Simulation summary

- pristine (110) facet of Ta, ordered monolayer of the carboxylic acid C12H24O3 (R-COOH → RCOO* + ½ H2, R = 11-hydroxyundecyl), coverage 4.35 molecules nm⁻², 1 per surface cell: BEEF-vdW on rev-vdW-DF2 geometries (remark: this kind of calculation missed its lab check; such changes were mostly too negative; a carboxylate has bent over, and binds through its carbon too) change in work function after coating (Δφ) -1.09 eV
- bare MgO(100), ordered monolayer of the phosphonic acid C8H19O3P (R-PO(OH)2 → RPO3H* + H*, R = octyl, H* on a surface anion), 3.79 molecules per nm², 1 per cell: r2SCAN+rVV10 on rev-vdW-DF2 geometries (remark: this kind of calculation missed its lab check; such changes were mostly too negative) vacuum level shift ΔE_vac on coating, excluding band bending 1.10 eV
- bare Al(111), ordered monolayer of the thiol C4H10S (R-SH → RS* + ½ H2, R = butyl), 4.84 molecules per nm², 1 per cell: optB88-vdW on rev-vdW-DF2 geometries (remark: this kind of calculation missed its lab check; such changes were mostly too negative; noisy by about 0.05 eV; a thicker slab binds a little more weakly) change in work function after coating (Δφ) -0.91 eV
- pristine (111) facet of Rh, ordered monolayer of the sulfonic acid C4H10O3S (R-SO3H → RSO3* + ½ H2, R = butyl), coverage 3.22 molecules nm⁻², 1 per surface cell: rev-vdW-DF2 (remark: this kind of calculation missed its lab check; such changes were mostly too negative) change in work function after coating (Δφ) -2.16 eV
- pristine (111) facet of Ag, ordered monolayer of the carboxylic acid C13H23F3O2 (R-COOH → RCOO* + ½ H2, R = 12,12,12-trifluorododecyl), coverage 4.63 molecules nm⁻², 1 per surface cell: r2SCAN+rVV10 on rev-vdW-DF2 geometries (remark: this kind of calculation missed its lab check; such changes were mostly too negative) change in work function after coating (Δφ) 1.18 eV
- pristine (111) facet of Pt, ordered monolayer of the amine C10H6F17N (R-NH2 → RNH2*, R = 1H,1H,2H,2H-perfluorodecyl), coverage 3.75 molecules nm⁻², 1 per surface cell: rev-vdW-DF2 (remark: this kind of calculation missed its lab check; such changes were mostly too negative) change in work function after coating (Δφ) -2.08 eV
- bare wurtzite ZnO(10-10), ordered monolayer of the thiol C12H10S (R-SH → RS* + H*, R = biphenyl-4-yl, H* on a surface anion), 2.39 molecules per nm², 2 per cell: r2SCAN+rVV10 on rev-vdW-DF2 geometries (remark: this kind of calculation missed its lab check; such changes were mostly too negative) vacuum level shift ΔE_vac on coating, excluding band bending -0.62 eV
- bare Ni(111), ordered monolayer of the carboxylic acid C13H10O2 (R-COOH → RCOO* + ½ H2, R = biphenyl-4-yl), 3.85 molecules per nm², 2 per cell: BEEF-vdW on rev-vdW-DF2 geometries (remark: this kind of calculation missed its lab check; such changes were mostly too negative) change in work function after coating (Δφ) -1.34 eV
- adsorbate-free NiAl(110), ordered monolayer of the thiol C6H5F9S (R-SH → RS* + ½ H2, R = 1H,1H,2H,2H-perfluorohexyl), coverage 3.46 molecules nm⁻², 2 per surface cell: BEEF-vdW on rev-vdW-DF2 geometries (remark: this kind of calculation missed its lab check; such changes were mostly too negative) change in work function after coating (Δφ) 0.18 eV
- pristine (111) facet of Pd, ordered monolayer of the carboxylic acid C11H5F17O2 (R-COOH → RCOO* + ½ H2, R = 1H,1H,2H,2H-perfluorodecyl), coverage 3.05 molecules nm⁻², 1 per surface cell: BEEF-vdW on rev-vdW-DF2 geometries (remark: this kind of calculation missed its lab check; r2SCAN+rVV10's magnetism here may be an artefact; such changes were mostly too negative) change in work function after coating (Δφ) 0.78 eV
- adsorbate-free RuAl(110), ordered monolayer of the amine C10H6F17N (R-NH2 → RNH2*, R = 1H,1H,2H,2H-perfluorodecyl), coverage 2.28 molecules nm⁻², 2 per surface cell: r2SCAN+rVV10 on rev-vdW-DF2 geometries (remark: this kind of calculation missed its lab check; r2SCAN+rVV10's magnetism here may be an artefact; such changes were mostly too negative) change in work function after coating (Δφ) -1.00 eV
- pristine (111) facet of Au, ordered monolayer of the phosphonic acid C11H25O4P (R-PO(OH)2 → RPO3H* + ½ H2, R = 11-hydroxyundecyl), coverage 4.58 molecules nm⁻², 1 per surface cell: BEEF-vdW on rev-vdW-DF2 geometries (remark: this kind of calculation missed its lab check; such changes were mostly too negative; without the herringbone reconstruction) change in work function after coating (Δφ) -0.65 eV
- adsorbate-free GaN(10-10), ordered monolayer of the phosphonic acid C11H26NO3P (R-PO(OH)2 → RPO3H* + H*, R = 11-aminoundecyl, H* on a surface anion), coverage 2.43 molecules nm⁻², 2 per surface cell: optB88-vdW on rev-vdW-DF2 geometries (remark: this kind of calculation missed its lab check; such changes were mostly too negative; protons moved, so the layer isn't quite the equation's product) vacuum level shift ΔE_vac on coating, excluding band bending 0.53 eV
- pristine (111) facet of Ir, ordered monolayer of the alkyne C12H5F17 (R-C≡CH → RCC* + ½ H2, R = 1H,1H,2H,2H-perfluorodecyl), coverage 3.14 molecules nm⁻², 2 per surface cell: optB88-vdW on rev-vdW-DF2 geometries (remark: this kind of calculation missed its lab check; such changes were mostly too negative; noisy by about 0.05 eV) change in work function after coating (Δφ) -0.43 eV
- bare rutile SnO2(110), ordered monolayer of the sulfonic acid C10H5F17O3S (R-SO3H → RSO3* + H*, R = 1H,1H,2H,2H-perfluorodecyl, H* on a surface anion), 2.33 molecules per nm², 1 per cell: BEEF-vdW on rev-vdW-DF2 geometries (remark: this kind of calculation missed its lab check; sensitive to the slab's thickness; such changes were mostly too negative) vacuum level shift ΔE_vac on coating, excluding band bending -0.79 eV
- hydroxylated monoclinic HfO2(-111) with terminal and bridging OH densities of 2.3 and 2.3 nm⁻² respectively, ordered monolayer of the silanetriol C4H12O3Si (O-H* + R-Si(OH)3 → O-Si(OH)2R* + H2O, R = butyl), coverage 2.29 molecules nm⁻², 1 per surface cell: rev-vdW-DF2 (remark: this kind of calculation missed its lab check; such changes were mostly too negative; the silanes aren't cross-linked; protons moved, so the layer isn't quite the equation's product; includes a rearrangement of the surface) vacuum level shift ΔE_vac on coating, excluding band bending -1.30 eV